Simulation summary

tetragonal Mo2 Nb1 in I4/mmm by DFT (r2SCAN) => C13 146.6 GPa, C33 413.9 GPa, C44 83.02 GPa, orientationally averaged unscreened plasma frequency 7.247 eV, basal-plane Drude plasma energy ħω_p 7.498 eV, ħω_p,c 6.719 eV